When the (010) surface of Mg4ZnO5 (Immm) (6.3 Å film) is calculated with DFT (r2SCAN), the electron affinity is 1.8 eV.
When TaP (110) (I4$_{1}$md, #109) (thickness t = 8.2 Å) is calculated with DFT (r2SCAN) (remark: doubtful), the workfunction is 4.0 eV.